Cs3Sn2I2Cl5 [I4/mmm, tetragonal] by hybrid DFT (HSE06) -> computed least direct gap 1.79 eV, computed band gap with spin-orbit coupling 1.57 eV, computed least direct gap with spin-orbit coupling 1.57 eV